crystal	symmetry	system	functional	remark	separation of the iridium–oxygen neighbours most extended by the load when sheared to 17.5% strain [Å]	separation of the iridium–oxygen neighbours most extended by the load when sheared to 21% strain [Å]	separation of the iridium–oxygen neighbours most extended by the load when sheared to 24.5% strain [Å]	separation of the iridium–oxygen neighbours most extended by the load when sheared to 28% strain [Å]	separation of the iridium–oxygen neighbours most extended by the load when sheared to 31.5% strain [Å]	separation of the iridium–oxygen neighbours most extended by the load when sheared to 35% strain [Å]
iridium oxide (IrO2)	P4_2/mnm	rutile-type structure, shear on (001) along [010], other stresses relaxed	DFT (r2SCAN)	run without spin, though a magnetic state lies lower at the highest stress	2.043	2.056	2.069	2.082	2.094	2.099